Calculated properties

Within GGA-PBEsol, Co₂Pd₃Ni (C2/m, #12) is found to have a calculated density of 10.79 g/cm³, a mean nearest-neighbour distance of 2.586 angstrom, an a-axis length of 8.187 angstrom, a cell parameter along the b axis of 3.737 angstrom, a cell length c of 5.213 angstrom and a cell angle beta (conventional cell) of 106.9 °.

ZrHfMoN₃ (I4mm, #107) was studied in r²SCAN, where its calculated density equals 9.960 g/cm³, its mean nearest-neighbour distance equals 2.181 angstrom, its a-axis length equals 3.159 angstrom, its cell length c equals 13.62 angstrom and its ⟨d⟩ from the Hf site to its 6 NNs equals 2.213 angstrom.

Within r2SCAN+rVV10, TiVPt₂Se₈ (P2/m, #10) is found to have a calculated density of 7.186 g/cm³, a mean nearest-neighbour distance of 2.523 angstrom, an a-axis length of 6.210 angstrom, a cell parameter along the b axis of 3.607 angstrom, a cell length c of 11.56 angstrom and a cell angle beta (conventional cell) of 90.96 °.

CaPd6Bi (Amm2) was studied in r²SCAN, where its calculated density equals 10.78 g/cm³, its mean nearest-neighbour distance equals 2.841 angstrom, its a-axis length equals 8.225 angstrom, its cell parameter along the b axis equals 5.755 angstrom and its cell length c equals 17.33 angstrom.

CsKCa₂Sb₂ (P4mm, #99) was studied in HSE, where its calculated density equals 3.281 g/cm³, its mean nearest-neighbour distance equals 3.377 angstrom, its a-axis length equals 5.407 angstrom, its cell length c equals 8.583 angstrom and its ⟨d⟩ from the Sb site to its 4 NNs equals 3.175 angstrom.

MgSn5S6 (C2/m) was studied in HSE, where its calculated density equals 4.696 g/cm³, its mean nearest-neighbour distance equals 2.688 angstrom, its a-axis length equals 7.103 angstrom, its cell parameter along the b axis equals 12.04 angstrom, its cell length c equals 7.077 angstrom and its cell angle beta (conventional cell) equals 108.8 °.

ZrCoPtAl (F4̄3m, #216) was studied in r²SCAN, where its calculated density equals 9.876 g/cm³, its mean nearest-neighbour distance equals 2.729 angstrom, its a-axis length equals 6.302 angstrom and its ⟨d⟩ from the Zr site to its 8 NNs equals 2.729 angstrom.

Within r²SCAN, Ti4RuAlC2 (P-6m2) is found to have a calculated density of 5.392 g/cm³, a mean nearest-neighbour distance of 2.272 angstrom, an a-axis length of 3.021 angstrom, a cell length c of 13.38 angstrom and a ⟨d⟩ from the Ti site to its 3 NNs of 2.116 angstrom.